First-principles data

When LaAu in Pnma, orthorhombic is calculated with PET-OMat-S (machine-learned potential), the bulk modulus K is 63 GPa.
We ran r²SCAN on Ag2B in P63/mmc, hexagonal and found that its bulk modulus K is 112 GPa.